DFT results

We ran PBEsol on the band of the Si-O stretch of O bonded to Mo and Si (mixed with the Mo-O stretch of O bonded to Mo and Si; one mode per cell) at the reacting site after the step O-MoOCl3* + H2S → O-MoOCl2(SH)* + HCl (earlier: MoOCl4 binds at O-H and loses Cl as HCl) on α-cristobalite SiO2(101) with 4.9 single silanols per nm² (1.6 nm² cell) (remark: such values missed their lab check in r2SCAN+rVV10; the product may have lower forms) and found that its vibrational frequency in the harmonic approximation is 957 cm-1.